First-principles data

## CdHgZr2P3Cl3 (Cm)
PET-OMAD-S (machine-learned potential) results
remark: doubtful: it includes the strain energy of another functional's geometry
energy of mixing from Cd2Zr2P3Cl3 and Hg2Zr2P3Cl3 in the C2/m structure: 0.186 meV/atom